3C-SiC (F-43m), Ca migration by the interstitial mechanism, path: the lowest for long-range travel, charge +2 by PBEsol (remark: a rival form or path lies close; not checked against measurements) → activation volume for migration (positive when the barrier increases with pressure) 0.8 Å3, dE_m/dε for in-plane biaxial strain, (001) plane (ε > 0 in tension, min. over orientations) -15 meV/%, strain derivative of the migration barrier for biaxial strain in the (001) plane (tensile positive), maximum over orientations -13 meV/%, min. dE_m/dε over orientations (uniaxial stress ∥ [110], tensile ε > 0) -115 meV/%, largest (most positive) strain coefficient of the migration energy among orientations, under uniaxial tension along [110] 99 meV/%
adsorbate-free (111) surface of CoSi₂ with Si/Co/Si as its top three atomic layers, reacted Mo(CO)6 (split into C5MoO5 (on Co and Si) and CO (on Co)), surface coverage 0.91 nm⁻² by r2SCAN on r2SCAN+rVV10 geometries (remark: other products may be lower) → work function after adsorption 5.40 eV
cobalt monosilicide (No. 198), suspended (100)-oriented film, 0.44 nm in thickness,, 8 atomic planes, Co/Si-terminated top and bottom, each cut 1.32 Å above the next Co/Si plane, 300 K, J ∥ lower-σ in-plane <100> axis by r2SCAN (remark: not checked against measurements; magnetic here, unlike the bulk, perhaps spuriously; functionals differ widely on its moments) → ballistic conductance per unit width for a Fermi level shift of -0.2 eV 1.33 G₀/nm, ballistic conductance per unit width for a Fermi level shift of -0.1 eV 1.20 G₀/nm, ballistic conductance per unit width for a Fermi level shift of +0.1 eV 1.08 G₀/nm, ballistic conductance per unit width for a Fermi level shift of +0.2 eV 1.76 G₀/nm
α-cristobalite SiO₂(101) surface with a coverage of 4.9 F/nm², etch step (*O)SiF3 + HF(g) + HF(g) → *OH + HF(g) + SiF4(g) (HF breaking the last Si-O back bond, with a second HF as the proton's relay; once the site has reacted with 2 HF), periodic slab with a lateral area of 1.63 nm² by r2SCAN+rVV10 → position of the slab's highest filled level prior to reaction, with the vacuum level set to zero -9.17 eV, pre-reaction lowest unoccupied energy level of the slab with respect to vacuum -2.26 eV, change in the slab's outward dipole per simulation cell on going from the unreacted surface to the saddle point -0.11 e Å
molybdenum (No. 229), In_Mo at the (112) CTB by r2SCAN (remark: not checked against measurements) → E_seg at the site nearest the fault plane, negative for binding -0.197 eV, minimum segregation energy among sites near the fault, negative if attractive -0.200 eV
a-InGaZnO₄ at a low density of 4.75 g/cm³, Ga atom (neighbours O at 1.83, 1.86, 1.86 and 1.93 Å; nearest metal In at 2.99 Å), sample 3, generated by quenching, no defect introduced by LAK ΔSCF on r2SCAN geometries (remark: not checked against measurements; a learned potential made the glass) → Ga 2p core-level shift (CLS) from the mean Ga binding energy in the pristine film -0.03 eV
adlayer of acac on Si-terminated PtSi(011) (axes b < a < c), 1.58 nm² cell, acac: acetylacetonate by rev-vdW-DF2 → φ (coverage 3.8 nm⁻²) 4.67 eV, average net Bader charge on each adsorbate at 3.8 nm^-2 -0.91 e, φ (coverage 4.4 nm⁻²) 4.50 eV, average net Bader charge on each adsorbate at 4.4 nm^-2 -0.85 e
O vacancy with added NH near the a-Al₂O₃/a-InGaZn₄O₇ interface, z = 0.1 Å into amorphous Al₂O₃, with z = 0 at interface 1 by HSE06 (remark: one site in one model; a metastable level; the passivant doesn't stay bonded at the defect; this method missed its lab check) → defect level (+1/0) above EV of a-InGaZn₄O₇ 0.96 eV
CH₃NH(ads) → CH₂NH(ads) + H(ads) on the Co(0001) surface by harmonic transition-state theory on optB88-vdW//rev-vdW-DF2 (remark: the same calculation in rev-vdW-DF2 missed its lab check on barriers) → log10(k1/s⁻¹), forward step, T = 200 °C 5.9, log10(k1/s⁻¹), forward step, T = 300 °C 7.1, log10(k1/s⁻¹), forward step, T = 400 °C 7.9, log10 of the reverse rate coefficient in s⁻¹ per surface site at 300 °C, for unit coverages of the reacting species 6.5
Ru (0001), bare, reaction Hf(NMe2)4 → C8H23HfN4* + H* (by C-H scission; Hf(NMe2)4 = tetrakis(dimethylamido)hafnium) at a full inhibitor layer of 3-hexyne (bound by hexyne → C6H9* + ½ H2; 3.2 per nm²), lateral cell area: 1.57 nm² by r2SCAN+rVV10 → reacting C-H distance at the transition state 1.73 Å, reacting H-Ru distance at the transition state 2.95 Å, reacting C-Ru distance at the transition state 3.96 Å
interstitial H near the interface of Si4O5N2 on Si(001), 2.4 Å into the Si from interface 1, bonded to 2 Si at charge +1, bonded to 1 Si at charge -1 by HSE06 (remark: one site in one model; this method missed its lab check) → isotropic part of the 29Si hyperfine tensor at the atom with the largest spin, charge state 0 -165.4 MHz
am-Ga₂O₃, Ga atom (bonded to 5 O; to 4 O without the defect; 3.93 Å from the defect) at an O vacancy holding one H (charge -1; as H on metal; the missing O was bonded to 3 Ga; nearest metals Ga at 1.6 Å, Ga at 1.6 Å, Ga at 2.1 Å, Ga at 3.3 Å and Ga at 3.4 Å) by r2SCAN (remark: such values missed their lab check; a learned potential made the glass; metals trap two of the electrons, and in HSE06 such forms are almost never as stable as charge +1) → ⁷¹Ga quadrupolar coupling constant C_Q -13.8 MHz, quadrupolar asymmetry 0.83
an O vacancy with added 2 F near the interface of orthorhombic Hf0.5Zr0.5O2(100) on amorphous SiO2, 0.7 Å into the orthorhombic Hf0.5Zr0.5O2 from interface 1 by r2SCAN (remark: one site in one model; not checked against measurements) → binding energy (positive if bound) relative to 2 separate atoms of interstitial F 3.5 Å into the orthorhombic Hf0.5Zr0.5O2 (Fermi level at the VBM of orthorhombic Hf0.5Zr0.5O2) -1.07 eV, binding energy (positive if bound) relative to 2 separate atoms of interstitial F 3.5 Å into the orthorhombic Hf0.5Zr0.5O2 (Fermi level at mid-gap of orthorhombic Hf0.5Zr0.5O2) 3.00 eV, binding energy (positive if bound) relative to 2 separate atoms of interstitial F 3.5 Å into the orthorhombic Hf0.5Zr0.5O2 (Fermi level at the CBM of orthorhombic Hf0.5Zr0.5O2) 1.79 eV
a shorted capacitor of polar (Pca21) Hf0.5Zr0.5O2 (001) between Ti-ended TiN(111) electrodes, 8 cation planes thick, ordered alloy, rock-salt TiN strained to fit the film, abrupt single-domain model, polarization counted from cubic fluorite, with 1 O added for each outermost cation at its top interface, polarized toward the top interface by HSE06 band edges on the r2SCAN+rVV10 line-up (remark: this method missed its lab check; a band edge is near the Fermi level in r2SCAN+rVV10, so carriers may spill into the film) → n-type Schottky barrier with polarisation pointing away from the interface 1.29 eV, n-type SBH (polarization into the interface) 0.69 eV, hole Schottky barrier height with polarization pointing away from the interface 4.48 eV, hole injection barrier at the electrode to which the polarization points 5.08 eV
gas-phase reaction MnCl3 → MnCl2 + Cl by ωB97M(2)//PBE0-D3(BJ) → DH_298 (bond dissociation enthalpy) 171.8 kJ mol⁻¹
Al(C2H5)2(CH3) adsorbed on Al-terminated Al3Ta(110) by detailed balance with unit sticking on optB88-vdW//rev-vdW-DF2 (remark: the same calculation in rev-vdW-DF2 missed its lab check on binding energies) → log10(kd/s⁻¹) for desorption at 200 °C 6.5, log10(kd/s⁻¹) for desorption at 300 °C 8.7, log10(kd/s⁻¹) for desorption at 400 °C 10.3
bare Pt(111), one impact of a neutral 4 eV Xe atom, incident at 45° from the normal, on a line that passes 1.40 Å from Pt at the top and 1.12 Å from Pt at the top, slab at 0 K, at the moment of the greatest force on the projectile by r2SCAN molecular dynamics (remark: one trajectory, not a mean) → total force on the impinging particle 4.7 eV/Å, projectile distance to the closest platinum atom 2.45 Å, height of the topmost host atom minus that of the projectile -1.95 Å, Ek(projectile) 1.96 eV
monoclinic HfO2 (P21/c), interstitial Co, charge +1, spin 1, about Ci symmetry, nucleus: Hf with 7 O at 2.08 to 2.26 Å and 1 Co at 2.48 Å, 2.48 Å from the atom with the most spin, mean of 2 alike by PBEsol on HSE06 geometries (remark: hardly checked against measurements for such a metal; the isotropic part lacks core polarization) → A_iso(¹⁷⁷Hf) -5.00 MHz, axial hyperfine constant b of hafnium-177 with A∥ = a + 2b -0.38 MHz
thermal ALD of Ni2Si on Ni-terminated δ-Ni2Si(100) (axes b < a < c) from Ni(CH2CHCH2)Cp, then Si2H6, doses: 10 Pa for 2 s then 100 Pa for 10 s, with 5 s purges by a mean-field microkinetic model on optB88-vdW//rev-vdW-DF2 (worse than guessing on published processes) (remark: this model missed its lab check; growth from the precursor alone may be false; the precursor already loosens a ligand as it lands; the model has no sink for the precursor's carbon, so any that stays limits growth; saturation is unsure, as dense layers rebuild the surface; no growth of Ni2Si, with solid C favoured; that may be false, as this functional puts deposition too far uphill) → net growth per cycle (GPC) of Ni at 400 °C 0.00 atoms/nm², net growth per cycle (GPC) of Si at 400 °C 0.00 atoms/nm²
the gas-phase dissociation SnH2(PH3) → SnH(PH3) + H by r2SCAN-D4//ωB97X-D3(BJ) (remark: not checked against measurements) → 0 K bond dissociation energy 2.58 eV
the reaction CH2CCH* → CH2CC* + H* on Cu(111) by rev-vdW-DF2 → C-H separation at the saddle point for the dissociating bond 1.52 Å, TS imaginary mode frequency with a frozen slab (absolute value) 1112 cm-1, net atomic Bader charges summed over the adsorbate in the transition state -0.67 e, change in forward activation energy on including zero-point energy -0.17 eV
hydrogenated amorphous SiC with 42 atomic percent hydrogen (simulated as Si₄₀C₄₄H₆₀), reaction Si-CH3 + H2O → Si-OH + CH4 of one molecule with one Si-CH3 bond, for one 1.85 Å bond chosen for a low-energy transition state, attacked Si bonded to 4 C, leaving C bonded to 3 H and 1 Si at 105°, 111° and 116° to that bond by r2SCAN+rVV10 (remark: barely checked against measurements; the glass is a bond-switching model; probably about 0.2 eV too low, to judge by coupled cluster on molecules) → reaction barrier measured from the free molecule and the empty glass 1.63 eV, reaction barrier measured from the molecule's most stable state beside the bond 2.15 eV
gaseous TiO(OH)2, name: dihydroxooxotitanium by ωB97M-V//ωB97X-D3(BJ) (remark: not checked against measurements) → adiabatic IE 10.16 eV, electron affinity (vertical) 0.91 eV, adiabatic EA 1.23 eV, VDE of the anion 1.53 eV
isolated system of one neutral vanadium atom and one neutral zirconium atom, lowest electronic state found, classical scattering, repulsive part of the potential, vs. center-of-mass energy by scalar-relativistic LDA (remark: not checked against measurements) → diffusion cross-section Q⁽¹⁾ at E = 100 eV 3.65 Å², diffusion cross-section Q⁽¹⁾ at E = 300 eV 2.37 Å², diffusion cross-section Q⁽¹⁾ at E = 1000 eV 1.31 Å², diffusion cross-section Q⁽¹⁾ at E = 3000 eV 0.657 Å²
reaction [Ti(OH)₄(H₂O)₂] + C₄H₆O₆ ⇌ [Ti(C₄H₄O₆)(OH)₂(H₂O)₂] + 2 H₂O in aqueous solution, ligand, in any protonation state: L-tartrate by LC-ωPBE-D3(BJ)/SMD//B3LYP-D4 with no outer waters (remark: not checked against measurements, and ωB97M-V/SMD's mean absolute error on binding constants is 8.1 log units) → log K at 25 °C 11.7
c-silicon, substitutional Se impurity, charge state +1, 1 unpaired electron by HSE06 (remark: from a small supercell, whose images affect the defect strongly) → smallest eigenvalue of the on-site force-constant matrix of Se 6.9 eV/Å², middle eigenvalue of the on-site force-constant matrix of Se 6.9 eV/Å², Se self-force constant along the stiffest principal axis 8.1 eV/Å²
amorphous InGaZnO_x (In/Ga/Zn molar ratio 4/2/3), In atom (bonded to 6 O; 2.63 Å from the defect) at interstitial H (charge +1; as a hydroxyl; nearest metals Zn at 2.4 Å, In at 2.5 Å, Zn at 2.5 Å, In at 2.6 Å and In at 2.6 Å) by HSE06 on r2SCAN geometries (remark: such values missed their lab check, which had only other elements; a learned potential made the glass) → ¹¹⁵In quadrupolar coupling constant C_Q -144 MHz
SiH₃ on Cp-covered NiSi(111) (mixed Ni/Si termination, initially 1.9 Cp ligands per nm²), simulation cell of 1.54 nm² in the surface plane by r2SCAN+rVV10//rev-vdW-DF2 (remark: the same calculation in rev-vdW-DF2 missed its lab check on clean surfaces; the clean surface's cell may differ in width) → weakening of adsorption relative to the clean surface (positive if weaker) 0.00 eV
polar orthorhombic HfO₂ (space group 29) with cation-site Sr at 3.12% and compensating O vacancies on 1.56% of the O sublattice, ε_biax = +1%, (111) film, one Hf₃₁SrO₆₃ SQS, monodomain, axes: 1 long, 3 along P (P = 0 in fluorite) by r2SCAN+rVV10 (remark: not checked against measurements) → piezoelectric strain coefficient d33,f of a clamped thin film, normal to the film plane -1.81 pm/V
osbornite (titanium nitride), interstitial B atom, most stable configuration on the diffusion path by r2SCAN (remark: a rival form or path lies close; not checked against measurements) → lowest eigenvalue of the elastic dipole tensor (positive for lattice expansion) 10.9 eV, P2, elastic dipole tensor eigenvalue with P1 ≤ P2 ≤ P3 (positive for expansion) 10.9 eV, largest principal value of the elastic dipole tensor (positive for lattice expansion) 26.8 eV
(001) SrTiO₃/BaTiO₃ perovskite SL, 2 and 2 cation planes in turn, stress-free, space group Cm, pseudocubic axes a ≤ b by PBEsol (remark: not checked against measurements; the cell is polar, so this may be a frozen ferroelectric's response; its symmetry isn't settled; omits the quantum motion that keeps real SrTiO3 non-polar) → point-charge polarization with formal ionic charges 19.4 μC/cm2
adsorbed PO on Si-terminated Mo₃Si(110) by rev-vdW-DF2 (remark: this method missed its lab check) → E_form (ref. H₂O(g), PH₃(g), H₂(g)) -1.22 eV